DFT results

## IrRe (P-6m2)
DFT-r2SCAN results
ρ: 21.92 g/cc
ΔE vs. competing phases: 107 meV per atom
cohesive energy per atom: 7.54 eV per atom
density of states at the Fermi energy: 0.64 per eV per atom

## MnMo2B2 (P4/mbm), (1 1 0) facet
DFT-r2SCAN results
surface formation energy: 3.37 J/m^2

## InHgMg (P-62m)
DFT-r2SCAN results
enthalpy of formation: -0.11 eV per atom

## PbZn2GeAs4 (I-4)
DFT-r2SCAN results
net spin moment: 0.00 μB per atom